Calculated properties

We ran r²SCAN+rVV10 with HSE06 band edges on P21/m ZrS3(001) on F-43m LiAlSi(110) and found that its valence band offset ΔE$_{v}$ (positive if lower in LiAlSi) is -1.35 eV and its conduction band offset ΔE$_{c}$ (positive if lower in LiAlSi) is 0.157 eV.

We ran r²SCAN+rVV10 with HSE06 band edges on TbNiSb (110) covered by copper gallium diselenide (110) (remark: 4f levels left out) and found that its valence band offset ΔE$_{v}$ (positive if lower in TbNiSb) is -0.560 eV and its conduction band offset ΔE$_{c}$ (positive if lower in TbNiSb) is 0.356 eV.

We ran r²SCAN+rVV10 on Fm-3m Al(100) on Pnna GeAsSe(001) and found that its shortest film–substrate distance is 2.45 Å and its interface dipole Δ is -0.492 eV.

We ran r²SCAN+rVV10 on CoGa (110) on top of CdZnTe$_{2}$ (100) [zincblende (110)] and found that its shortest film–substrate distance is 2.36 Å and its interface dipole Δ is 0.440 eV.

When HfIr$_{3}$ (111) on top of barium antimonate (11$\bar{2}$0) is calculated with r²SCAN+rVV10 (remark: this method failed a lab check: work of separation), the interfacial work of separation is 2.62 J/m².

When rhodium (001)/baddeleyite-structured hafnium oxide ($\bar{1}$11) is calculated with r²SCAN+rVV10 with HSE06 band edges, the n-type Schottky barrier height is 2.51 eV.

When LaRu$_{2}$ (100) on top of barium molybdate (001) is calculated with r²SCAN+rVV10, the shortest film–substrate distance is 1.98 Å and the interface dipole Δ is -0.0423 eV.

When the germanium/magnesium sulfide interface, strained to GaAs (110) is calculated with HSE06 + SOC (remark: this method failed a lab check: barrier for electrons), the conduction band offset ΔE$_{c}$ (positive if lower in Ge) is 0.505 eV.

When amorphous zirconia with a GaPt overlayer is calculated with r²SCAN with HSE06 band edges (remark: a learned potential made the glass; doubtful), the p-type Schottky barrier height is 3.68 eV.

We ran r²SCAN+rVV10 on BaCu$_{2}$S$_{2}$ (001) on top of lanthanum scandate (111) and found that its interfacial work of separation is 1.35 J/m², its shortest film–substrate distance is 1.90 Å and its interface dipole Δ is 1.97 eV.

We ran r²SCAN+rVV10 on the PtTe/1L-ZrS$_{3}$ junction and found that its work of adhesion W$_{adh}$ for rigid separation is 0.296 J/m², its interfacial spacing is 3.46 Å, its contact work function is 4.77 eV and its sheet-induced vacuum level shift is 0.102 eV.

When R-3c Ti2O3(01-12) on Im-3m W(110), fit 2 is calculated with r²SCAN+rVV10, the interfacial work of separation is 2.69 J/m², the shortest film–substrate distance is 2.11 Å and the contact potential difference Φ(Ti$_{2}$O$_{3}$) − Φ(W) is -2.03 eV.

When a magnesium hydroxide/WSi$_{2}$N$_{4}$ heterobilayer is calculated with r²SCAN+rVV10 with HSE06 band edges, the conduction band offset ΔE$_{c}$ (positive if lower in WSi$_{2}$N$_{4}$) is 2.03 eV.

When TaMoN (001) on top of strontium telluride (100) is calculated with r²SCAN+rVV10 (remark: this method failed a lab check: work of separation), the interfacial work of separation is 0.646 J/m².

When germanium nitride (10$\bar{1}$0) on top of KLaTe$_{2}$ (10$\bar{1}$4) is calculated with r²SCAN+rVV10, the interfacial work of separation is 1.38 J/m², the shortest film–substrate distance is 2.21 Å and the interface dipole Δ is 0.658 eV.

When the barium titanate/strontium hafnate interface, strained to LaScO$_{3}$ (001) is calculated with a dielectric-dependent hybrid + SOC, the valence band offset ΔE$_{v}$ (positive if lower in SrHfO$_{3}$) is 0.885 eV, the theoretical energy gap of BaTiO$_{3}$ is 3.10 eV and the theoretical energy gap of SrHfO$_{3}$ is 6.40 eV.

We ran HSE06 with spin-orbit coupling where it matters, at 300 K on chalcopyrite cadmium tin phosphide (I$\bar{4}$2d) (carriers: holes) and found that its m*$_{DOS}$,h (HSE06) is 0.44 m_0.

We ran r²SCAN with hybrid band edges on a film of amorphous Ti$_{0.7}$La$_{0.3}$O$_{1.85}$ on gallium nitride (remark: a learned potential made the glass) and found that its valence band discontinuity (barrier for holes from GaN into Ti$_{0.7}$La$_{0.3}$O$_{1.85}$) is 0.799 eV.

We ran r²SCAN+rVV10 with HSE06 band edges on Cmc21 Si2N2O(110) on P63mc BeO(0001)A, fit 2 and found that its valence band offset ΔE$_{v}$ (positive if lower in BeO) is 3.01 eV and its conduction band offset ΔE$_{c}$ (positive if lower in BeO) is 0.0678 eV.

We ran r²SCAN+rVV10 on BaAg$_{5}$ (10$\bar{1}$0) on top of monoclinic gallium oxide (100) and found that its shortest film–substrate distance is 2.63 Å and its interface dipole Δ is -1.34 eV.

We ran r2SCAN meta-GGA on Ni3Sn-type ZrNi$_{3}$ and found that its ΔE$_{f}$ is -0.4 eV/atom.

We ran r²SCAN+rVV10 on tantalum diboride (10$\bar{1}$2) on top of KHgF$_{3}$ (110) (remark: this method failed a lab check: work of separation) and found that its interfacial work of separation is 3.22 J/m².

When antimony telluride (0001) covered by BaMg$_{2}$Sb$_{2}$ (0001), fit 2 is calculated with r²SCAN+rVV10 with HSE06 band edges, the valence band offset ΔE$_{v}$ (positive if lower in Sb$_{2}$Te$_{3}$) is 0.386 eV and the conduction band offset ΔE$_{c}$ (positive if lower in Sb$_{2}$Te$_{3}$) is 1.34 eV.

When LaCu$_{2}$ (0001) on top of yttrium tantalate (001) is calculated with r²SCAN+rVV10 (remark: this method failed a lab check: work of separation), the interfacial work of separation is 1.40 J/m².